Computed values

- CsRbBr4Cl2 (Pmn21): G0W0@r²SCAN (with r²SCAN's spin-orbit coupling added) calculated lowest direct energy gap at the G0W0 level including spin–orbit interaction 4.80 eV, calculated direct QP gap minus fundamental QP gap (G_0W_0, SOC included) 0.05 eV
- orthorhombic WOCl₃ (Immm): r2SCAN net magnetization 0.0 μB/atom
- orthorhombic SrSn (Cmcm): r²SCAN+rVV10 calculated energy gap 0.0 eV
- hexagonal Hf₂InN (P6₃/mmc): r²SCAN+rVV10 ħω_p (largest principal component) 4.22 eV, difference between the maximum and minimum plasma frequencies 0.45 eV